Calculated properties

With GGA-PBEsol, we obtain for layered hexagonal (held flat) GaN with Sc on 45.8% of the cation sites (stress-free, one quasi-random Ga26Sc22N48 cell) a lattice constant a of 3.505 Å and a lattice constant c of 4.496 Å.
Calculations on a vacancy–hydrogen defect pair (V$_{\mathrm{Si}}$–H$_{\mathrm{i}}$) in 4H-SiC in No. 186 (4H polytype, charge -2, C1 but nearly Cs symmetry, local vibrational mode: the 2nd highest of 3, a bend or wag of H across its bond to C) with r²SCAN yield a share of the mode's kinetic energy (on the defect's H) of 0.76, a share of the mode's kinetic energy (on a C 1.10 Å from the defect's H) of 0.18 and an angle of the motion from the c axis (for the defect's H) of 59 degrees.
Calculations on an O atom (bonded to 1 In and 2 Ga; 3.97 Å from the defect) at an O vacancy holding one H (charge -1; as H on metal; the missing O was bonded to 1 In and 2 Zn; nearest metals Zn at 1.9 Å, In at 2.4 Å, Zn at 2.8 Å, Ga at 3.2 Å and Ga at 3.4 Å) in amorphous InGaZnO4 of low density (5.24 g/cm³) with r²SCAN (remark: such values missed their lab check; a learned potential made the glass; metals trap two of the electrons, and in HSE06 such forms are almost never as stable as charge +1) yield a quadrupole coupling C_Q of ¹⁷O of 5.38 MHz and a field-gradient asymmetry η of 0.43.
Calculations on a B atom (bonded to 3 F, and to O of the surface) of intact adsorbed BF3 on (0001) face of low quartz (α-SiO$_{2}$), terminated by geminal silanols at 9.7 per nm² (coverage 0.70 per nm²) with PBEsol ΔSCF on r2SCAN+rVV10 geometries (remark: not checked against measurements) yield a core-level B 1s binding-energy shift (relative to B bonded to 3 F in gaseous BF3) of -2.61 eV.